DFT results

When TeAsBr (P3m1) is calculated with r2SCAN (remark: doubtful: it includes the strain energy of another functional's geometry), the formation energy is -0.31 eV/atom.
When VAlBa2O6 (Fm-3m) is calculated with N12, the formation energy is -2.70 eV/atom.
When In2SSe2 (Imm2) is calculated with PBEsol+D4, the formation energy is -0.50 eV/atom.
We ran HSE06 on Zr2As2O (C2/m) (remark: doubtful: it includes the strain energy of another functional's geometry) and found that its formation energy is -1.71 eV/atom.
When YRhPdIn (F-43m) is calculated with LAK (remark: doubtful: it includes the strain energy of another functional's geometry), the formation energy is -0.74 eV/atom.
When BaNaAs (P4/nmm) is calculated with PBEsol, the formation energy is -0.85 eV/atom.
When MnFeO3 (R-3) is calculated with r2SCAN, the formation energy is -1.87 eV/atom.
We ran PBEsol on orthorhombic SnTi3 and found that its formation energy is -0.36 eV/atom.